compound & symmetry & case & theory & remark & result \\
\hline
L21 Ni$_2$TiIn & - & crystal structure from r2SCAN & LAK & the lattice has imaginary phonons at 295 K in one or more functionals & G/A (ballistic) across (001) 0.641 ×10¹⁵ S/m²; G/A (ballistic) across (110) 0.716 ×10¹⁵ S/m²; G/A (ballistic) across (111) 0.764 ×10¹⁵ S/m² \\
rock-salt YTe & Fm-3m & r2SCAN structure & DFT-HSE06 & without dispersion, so weakly bound layers or chains may lie too far apart; the lattice has imaginary phonons at 295 K in one or more functionals & G/A (ballistic) across (001) 0.562 ×10¹⁵ S/m²; G/A (ballistic) across (110) 0.629 ×10¹⁵ S/m²; G/A (ballistic) across (111) 0.657 ×10¹⁵ S/m² \\
Mo3Te4 & R-3 & r2SCAN structure & DFT-PBEsol & - & G/A (ballistic) across (0001) 0.0614 ×10¹⁵ S/m²; G/A (ballistic) across (10$\bar{1}$0) 0.0903 ×10¹⁵ S/m²; G/A (ballistic) across (11$\bar{2}$0) 0.0890 ×10¹⁵ S/m²; G/A (ballistic) across (10$\bar{1}$1) 0.0789 ×10¹⁵ S/m² \\
Ag$_3$O (silver oxide) & P$\bar{3}$1m & crystal structure from r2SCAN & DFT-PBEsol & it has a gap, or nearly one, in some functional, so may be no metal & G/A (ballistic) across (0001) 0.202 ×10¹⁵ S/m²; G/A (ballistic) across (10$\bar{1}$0) 0.166 ×10¹⁵ S/m²; G/A (ballistic) across (11$\bar{2}$0) 0.167 ×10¹⁵ S/m²; G/A (ballistic) across (10$\bar{1}$1) 0.186 ×10¹⁵ S/m² \\
Sc-Cu-Sn compound ScCu$_4$Sn & F$\bar{4}$3m & crystal structure from r2SCAN & LAK & the lattice has imaginary phonons at 295 K in one or more functionals & G/A (ballistic) across (001) 0.548 ×10¹⁵ S/m²; G/A (ballistic) across (110) 0.576 ×10¹⁵ S/m²; G/A (ballistic) across (111) 0.592 ×10¹⁵ S/m² \\
Lu3Cu4Ge4 & Immm & r2SCAN structure, axes a < b < c & DFT-HSE06 & - & G/A (ballistic) across (111) 0.288 ×10¹⁵ S/m² \\
La-Rh compound LaRh$_3$ & R$\bar{3}$m & crystal structure from r2SCAN & DFT-PBEsol & - & G/A (ballistic) across (0001) 0.521 ×10¹⁵ S/m²; G/A (ballistic) across (10$\bar{1}$0) 0.622 ×10¹⁵ S/m²; G/A (ballistic) across (11$\bar{2}$0) 0.637 ×10¹⁵ S/m²; G/A (ballistic) across (10$\bar{1}$1) 0.616 ×10¹⁵ S/m² \\
half-Heusler LiInSn & F$\bar{4}$3m & crystal structure from r2SCAN & DFT-HSE06 & its Fermi surface is small, so slight doping could change this greatly & G/A (ballistic) across (001) 0.0152 ×10¹⁵ S/m²; G/A (ballistic) across (110) 0.0148 ×10¹⁵ S/m²; G/A (ballistic) across (111) 0.0142 ×10¹⁵ S/m² \\
Ca-Pd-In compound CaPdIn$_4$ & Cmcm & structure optimized with r2SCAN, axes chosen so that b > c > a & DFT-HSE06 & - & G/A (ballistic) across (001) 0.442 ×10¹⁵ S/m²; G/A (ballistic) across (100) 0.526 ×10¹⁵ S/m²; G/A (ballistic) across (010) 0.389 ×10¹⁵ S/m²; G/A (ballistic) across (110) 0.523 ×10¹⁵ S/m²; G/A (ballistic) across (101) 0.505 ×10¹⁵ S/m²; G/A (ballistic) across (011) 0.448 ×10¹⁵ S/m² \\
CsCl-type YAg & - & crystal structure from r2SCAN & DFT-r2SCAN & - & G/A (ballistic) across (001) 0.542 ×10¹⁵ S/m²; G/A (ballistic) across (110) 0.600 ×10¹⁵ S/m²; G/A (ballistic) across (111) 0.616 ×10¹⁵ S/m² \\
LuAuSi (lutetium gold silicide) & P$\bar{6}$m2 & crystal structure from r2SCAN & DFT-HSE06 & - & G/A (ballistic) across (0001) 0.0771 ×10¹⁵ S/m²; G/A (ballistic) across (10$\bar{1}$0) 0.0922 ×10¹⁵ S/m²; G/A (ballistic) across (11$\bar{2}$0) 0.0928 ×10¹⁵ S/m²; G/A (ballistic) across (10$\bar{1}$1) 0.0950 ×10¹⁵ S/m² \\
Li$_2$PtH$_2$ (lithium platinum hydride) & Immm & r2SCAN-relaxed structure, a < b < c & r2SCAN + SOC & - & G/A (ballistic) across (111) 0.350 ×10¹⁵ S/m² \\